DFT results

MS1 run on BeCu2SnTe4 (space group I-42m, #121) finished: density of states within about 0.4 eV of the Fermi level = 0.168 states/eV per atom
PBEsol run on Rb2PdF6 (space group Fm-3m, #225) finished: lowest optical phonon at the zone centre (negative if imaginary) = 56.44 cm⁻¹
SCAN+rVV10 run on V4CrMn (space group P4/mmm, #123) finished: formation energy = -0.1 eV per atom
HSE06 run on Cd3Zn2Se2Te3 (space group R3m, #160), (0001) biaxial strain, ε = -1.5% (remark: without LO-TO splitting) finished: highest zone-center phonon frequency = 220 cm⁻¹
B3PW91 run on cubic barium zirconate (space group Pm-3m, #221), uniaxial [001] strain of -2% finished: calculated smallest direct gap = 5.130 eV [observed: unstrained BaZrO3 (cubic perovskite, Pm-3m): smallest direct gap 5.3 eV (Γ-Γ)]
PBEsol run on Ti2TaPd3Ge3 (space group Amm2, #38) (remark: doubtful) finished: resistivity at 300 K = 73 μΩ cm
WC run on LiRhIn2 (space group Fm-3m, #225) finished: calculated band gap = 0.0 eV
PBEsol run on AuSn (space group P-6m2), on the lattice of AuAl finished: calculated band gap = 0.0 eV [observed: unstrained AuSn (B8_1, P63/mmc): band gap 0 eV (a metal, no gap)]
PET-OMat-S (machine-learned potential) run on YPtGe3 (space group I4mm, #107) finished: shear modulus (Hill average) = 18.81 GPa, Young's modulus (Hill average) = 52.91 GPa, elastic constant C11 = 132.4 GPa, elastic constant C12 = 81.89 GPa, elastic constant C13 = 71.21 GPa, elastic constant C33 = 135.3 GPa
PBEsol on HSE06 bands with spin–orbit coupling run on CN (space group Pnnm, #58) finished: electron mobility at 300 K (mean over directions) = 61.90 cm²/(V s), electron mobility at 300 K (in the strained plane, on average) = 42.00 cm²/(V s), electron mobility at 300 K (normal to the strained plane) = 101.7 cm²/(V s), hole mobility at 300 K (mean over directions) = 740.8 cm²/(V s), hole mobility at 300 K (in the strained plane, on average) = 509.6 cm²/(V s), hole mobility at 300 K (normal to the strained plane) = 1203 cm²/(V s)
AM05 run on Zr2Co2Sn (space group Cmmm, #65) finished: volume = 17 Å³ per atom
PBEsol+D4 run on GaAlNP (space group Pmn21, #31) finished: formation energy = -0.5 eV per atom